formula	case	method	Ge-Se distance (bond to the leaving group) [Å]	magnitude of the imaginary frequency [cm-1]	Ge-O distance (forming bond) [Å]	angle between the forming bond and the bond to the leaving group [degrees]
transition structure of aqueous-phase Ge-Se bond cleavage in GeH₂(OH)-SeGeH₃, a cluster representing GeSe, by OH⁻	3 further explicit waters, etchant at 1 mol/L, direct path with no adduct; at this point: Ge-O forms, Ge-Se breaks and H transfer	B3LYP-D4/C-PCM	2.521	633	2.262	179